| Formula | Case | Method | Remark | Calculated energy gap (counting any defect levels) [eV] |
|---|---|---|---|---|
| bismuth-doped tetragonal HfO₂ (space group P42/nmc) with Bi on 12.5% of its cation sites and compensating vacancies on 3.12% of its O sites | zero pressure, one Hf₂₈Bi₄O₆₂ SQS | DFT-HSE06 | not checked against measurements; the tetragonal cell is distorted, and is tetragonal only on average | 4.57 |
| polar orthorhombic (Pca21) ZrO2 with Gd on 6.25% of the cation sites and compensating vacancies on 1.56% of the O sites | (001) film at +1% biaxial strain, one quasi-random Zr30Gd2O63 cell | DFT-r2SCAN | not checked against measurements; 4f levels left out | 3.96 |
| lanthanum-doped tetragonal ZrO₂ (space group P42/nmc) with La on 12.5% of its cation sites and compensating vacancies on 3.12% of its O sites | in-plane lattice fixed to the polar phase's (001) plane at 0% biaxial strain, most stable orientation of this phase, one Zr₂₈La₄O₆₂ special quasirandom structure | DFT-PBEsol | not checked against measurements; the tetragonal cell is distorted, and is tetragonal only on average | 3.79 |
| monoclinic (P21/c) ZrO2 with Bi on 6.25% of the cation sites and compensating vacancies on 1.56% of the O sites | stress-free, one quasi-random Zr30Bi2O63 cell | HSE06 on r2SCAN+rVV10 geometries | not checked against measurements | 3.54 |